InAlP2 (P-4m2) with Sn on 3.12% of the Al sites (3.4×10²⁰ cm⁻³), ordered alloy, periodic array of neutral dopants, at the undoped r2SCAN lattice, no spin-orbit coupling; DFT (r2SCAN) (remark: not checked against measurements; its carriers are neither clearly free nor bound); energy of the conduction-band valley at fractional position 0.21 along the Γ→Z line relative to the conduction-band minimum, undoped host: 0.133 eV; change upon doping in the energy offset from the CBM of the conduction valley at fractional position 0.21 on the path from Γ to Z: -0.006 eV; height of the R conduction valley above the conduction band minimum, undoped host: 0.264 eV; shift on doping of the R conduction valley relative to the conduction band minimum: 0.011 eV
InAlP2 (P-4m2) with C on 6.25% of the Al sites (6.8×10²⁰ cm⁻³), ordered alloy, periodic array of neutral dopants, at the undoped r2SCAN lattice, site symmetry m, no spin-orbit coupling; LAK on r²SCAN geometries (remark: not checked against measurements; another form is close in energy, and other methods may prefer it); energy of the conduction-band valley at fractional position 0.21 along the Γ→Z line relative to the conduction-band minimum, undoped host: 0.137 eV; change upon doping in the energy offset from the CBM of the conduction valley at fractional position 0.21 on the path from Γ to Z: 0.035 eV; height of the R conduction valley above the conduction band minimum, undoped host: 0.323 eV; shift on doping of the R conduction valley relative to the conduction band minimum: -0.202 eV
InAlP2 (P-4m2) with Be on 12.5% of the Al sites (1.4×10²¹ cm⁻³), ordered alloy, periodic array of neutral dopants, at the undoped r2SCAN lattice, no spin-orbit coupling; TASK on r²SCAN geometries (remark: not checked against measurements); energy of the conduction-band valley at fractional position 0.21 along the Γ→Z line relative to the conduction-band minimum, undoped host: 0.108 eV; change upon doping in the energy offset from the CBM of the conduction valley at fractional position 0.21 on the path from Γ to Z: -0.028 eV; height of the R conduction valley above the conduction band minimum, undoped host: 0.102 eV; shift on doping of the R conduction valley relative to the conduction band minimum: -0.075 eV